Compound  Symmetry  Method  Remark  Net magnetic moment [μB per atom]
monoclinic BaIrAs2  No. 12  r2SCAN  -  0.0
orthorhombic ordered PtSn0.5Ge0.5  No. 59  r2SCAN  -  0.0
monoclinic LuIr4B4  No. 13  r2SCAN  -  0.0
triclinic ordered Ga0.5Al1.5Te3  No. 1  r²SCAN+rVV10  -  0.0
monoclinic BaCdAlF7  No. 13  r²SCAN+rVV10  -  0.0
tetragonal TlAgCd2Se4  No. 82  r2SCAN  -  0.0
monoclinic CsAlS2  No. 15  r2SCAN  -  0.0
monoclinic TlBi4In6GaS18  No. 6  HSE06+D3  -  0.0
Mg2NiRhAs2  Pmn21  r2SCAN  -  0.0
rhombohedral Co2TcO4(OH)3  No. 148  r²SCAN+U+rVV10  the magnetic order is undecided  0.2
monoclinic Cs3TiS3  No. 12  r2SCAN  -  0.0
rhombohedral Lu12V8C19  No. 166  r2SCAN  -  0.0
orthorhombic ZnBrCl  No. 24  r2SCAN  -  0.0
Li2Sr3Y2Mg11N12  C2/m  r2SCAN  -  0.0
tetragonal Zn26PdO27  No. 139  r²SCANh  -  0.0
monoclinic Ta2Se  No. 12  r2SCAN  -  0.0